| Formula | Space group | Case | Method | Remark | Result |
|---|---|---|---|---|---|
| indium gallium aluminum antimonide InGa₃AlSb₅ | P1 | neutral aluminum-on-gallium antisite (site 1 of 3), 30-atom cell | B1WC | - | calculated maximum gap around the Fermi energy 1.043 eV; calculated HOMO-LUMO gap 1.043 eV |
| Zr₃AlC₂ MAX phase | - | palladium on the aluminum site, 1 in 6 | DFT (r2SCAN) | - | a 3.331 angstrom; c-axis length 19.87 angstrom; ⟨dNN⟩ (dopant site, 12-fold coordination) 3.136 angstrom; change in average atomic volume -0.479 % |
| francium magnesium hydride Fr₂MgH₄ | I4/mmm | - | hybrid DFT (HSE06) | - | calculated maximum gap around the Fermi energy 3.643 eV; calculated HOMO-LUMO gap 3.643 eV |
| Pb₂Cd₆Se₅Te₃ | P1 | - | hybrid DFT (HSE06) | - | calculated maximum gap around the Fermi energy 1.487 eV; calculated HOMO-LUMO gap 1.487 eV |
| yttrium iridium silicide Y₂IrSi | Amm2 | (010)-oriented surface, 10.3 Å film | r2SCAN+D3(BJ)-ATM+SOC | - | work function 3.69 eV |
| In₂PAs | Pca2₁ | neutral arsenic-on-indium antisite (next to 1 As and 3 P), 32-atom cell, from the pure elements | hybrid DFT (HSE06) | doubtful: it includes the strain energy of another functional's geometry | formation energy E_f 1.38 eV |
| Co₉PdB₄P₂ | C2/m | far pair | PBEsol+DMFT | - | maximum long-time d-shell magnetic moment in the paramagnetic phase 0.305 Bohr magnetons; largest instantaneous d-shell magnetic moment 1.450 Bohr magnetons |
| Fe3Te4 | R-3 | - | r2SCAN+rVV10 | - | density of states within about 0.4 eV of the Fermi energy 0.572 states/eV per atom; degree of spin polarisation around EF 7.29 %; largest local spin magnetic moment μ_spin 2.709 Bohr magnetons |
| Ir3Co | Imm2 | (100) surface, 5.4 Å film | BEEF-vdW | - | net spin moment 0.69 μB/atom |
| intermetallic Ru₃Pd₄ | C2/m | - | DFT-PBEsol | - | incompressibility 255 GPa |
| intermetallic GdHg | Pm3̄m | - | hybrid DFT (HSE06) | - | density of states within about 0.2 eV of the Fermi energy 0.556 states/eV per atom; degree of spin polarisation around EF 17.77 %; largest local spin magnetic moment μ_spin 7.436 Bohr magnetons |
| magnesium nickel arsenide Mg₂Ni₃As | P6₃/mmc | silver on the magnesium site, 1 in 12 | PBEsol+DMFT | - | maximum long-time d-shell magnetic moment in the paramagnetic phase 0.092 Bohr magnetons; largest instantaneous d-shell magnetic moment 0.960 Bohr magnetons |
| lanthanum cobalt nitride LaCoN₃ | C2/m | (010)-oriented surface, 8.0 Å film | PET-MAD-S 1.6+D3(BJ) (machine-learned potential) | - | E_surf 1.04 J/m2 |
| chalcopyrite CuGaTe₂ | - | selenium on the copper site, 1 in 16 | DFT-PBEsol | doubtful | ΔE_sub 1.79 eV |
| KNaHg2Br6 | R-3 | (11-20) surface, 10.7 Å film | EV93 | - | E_vac − E_CBM 3.74 eV |
| stannite Cu₂HgGeS₄ | - | (100)-oriented surface, 10.9 Å film | PET-OMat-S (machine-learned potential) | - | E_surf 0.50 J/m2 |